ZnSr2N2 (space group I4/mmm) by derived from HSE06, and from the study of doping limits (r2SCAN, against HSE06's band edges) -> doping-limit window width 1.93 eV
ZnGaON (space group Pca21) by derived from HSE06, and from the study of doping limits (r2SCAN, against HSE06's band edges) -> doping-limit window width 1.22 eV
Mg2TeSe (space group R3m) by derived from HSE06, and from the study of doping limits (r2SCAN+rVV10, against HSE06's band edges) -> doping-limit window width 3.10 eV
InRb2Ge4As7 (space group Cm) by derived from HSE06, and from the study of doping limits (r2SCAN, against HSE06's band edges) -> doping-limit window width 0.24 eV
SmAgO2 (space group R-3m) by derived from HSE06, and from the study of doping limits (r2SCAN, against HSE06's band edges) -> doping-limit window width 1.89 eV
Be2ZnTe3 (space group Cc) by derived from HSE06, and from the study of doping limits (r2SCAN+rVV10, against HSE06's band edges) -> doping-limit window width 2.73 eV
As4Te3S3 (space group Cm) by derived from HSE06, and from the study of doping limits (r2SCAN+rVV10, against HSE06's band edges) -> doping-limit window width 0.07 eV
AlCuTeSe (space group Cc) by derived from HSE06, and from the study of doping limits (r2SCAN, against HSE06's band edges) -> doping-limit window width 1.11 eV
Ga2Te3 (space group Imm2) by derived from HSE06, and from the study of doping limits (r2SCAN, against HSE06's band edges) -> doping-limit window width 1.21 eV
MoCa3O6 (space group P21/c) by derived from HSE06, and from the study of doping limits (r2SCAN, against HSE06's band edges) -> doping-limit window width 2.10 eV
CdCu2O4 (space group I41/a) by derived from HSE06, and from the study of doping limits (r2SCAN, against HSE06's band edges) -> doping-limit window width 3.11 eV
Al2GaP3 (space group Cc) by derived from HSE06, and from the study of doping limits (r2SCAN, against HSE06's band edges) -> doping-limit window width 3.06 eV
In7AlAs8 (space group F-43m) by derived from HSE06, and from the study of doping limits (r2SCAN+rVV10, against HSE06's band edges) -> doping-limit window width 2.10 eV
pyrite-type MgSe2 (space group Pa-3) by derived from HSE06, and from the study of doping limits (r2SCAN, against HSE06's band edges) -> doping-limit window width 1.93 eV
CuK2P (space group Cmcm) by derived from HSE06, and from the study of doping limits (r2SCAN+rVV10, against HSE06's band edges) -> doping-limit window width 2.53 eV
InCu2BSe4 (space group I-4) by derived from HSE06, and from the study of doping limits (r2SCAN+rVV10, against HSE06's band edges) -> doping-limit window width 0.94 eV
pseudocubic Si3P4 (space group P-43m) by derived from HSE06, and from the study of doping limits (r2SCAN+rVV10, against HSE06's band edges) -> doping-limit window width 2.43 eV
AlGa3Sb4 (space group P-43m) by derived from HSE06, and from the study of doping limits (r2SCAN+rVV10, against HSE06's band edges) -> doping-limit window width 1.88 eV
Ruddlesden–Popper Ti2Sr3O7 by derived from HSE06, and from the study of doping limits (r2SCAN, against HSE06's band edges) -> doping-limit window width 3.52 eV
ErAgTe2 (space group P-421m) by derived from HSE06, and from the study of doping limits (r2SCAN, against HSE06's band edges) -> doping-limit window width 1.06 eV
zincite (ZnO) by derived from HSE06, and from the study of doping limits (r2SCAN, against HSE06's band edges) -> doping-limit window width 4.35 eV
Cd3HgTe4 (space group P-43m) by derived from HSE06, and from the study of doping limits (r2SCAN+rVV10, against HSE06's band edges) -> doping-limit window width 1.45 eV
CdHg3Te4 (space group P-43m) by derived from HSE06, and from the study of doping limits (r2SCAN+rVV10, against HSE06's band edges) -> doping-limit window width 1.15 eV
In3CuP2Te2 (space group P-4m2) by derived from HSE06, and from the study of doping limits (r2SCAN+rVV10, against HSE06's band edges) -> doping-limit window width 0.65 eV
GeSeS (space group P21/c) by derived from HSE06, and from the study of doping limits (r2SCAN+rVV10, against HSE06's band edges) -> doping-limit window width 2.81 eV
InNaO2 (space group R-3m) by derived from HSE06, and from the study of doping limits (r2SCAN, against HSE06's band edges) -> doping-limit window width 3.49 eV
SnCdSbAs (space group Cc) by derived from HSE06, and from the study of doping limits (r2SCAN+rVV10, against HSE06's band edges) -> doping-limit window width 0.88 eV
Al4CdSb4S (space group R3m) by derived from HSE06, and from the study of doping limits (r2SCAN+rVV10, against HSE06's band edges) -> doping-limit window width 0.74 eV
SnAl2Te (space group I-42d) by derived from HSE06+D3, and from the study of doping limits (r2SCAN, against HSE06's band edges) -> doping-limit window width 0.94 eV
CuAg2AsO4 (space group P1) by derived from HSE06, and from the study of doping limits (r2SCAN, against HSE06's band edges) -> doping-limit window width 1.33 eV
luzonite-type In3GaAs4 (space group P-43m) by derived from HSE06, and from the study of doping limits (r2SCAN+rVV10, against HSE06's band edges) -> doping-limit window width 2.13 eV
Al2MgSiN4 (space group I-42m) by derived from HSE06, and from the study of doping limits (r2SCAN, against HSE06's band edges) -> doping-limit window width 2.52 eV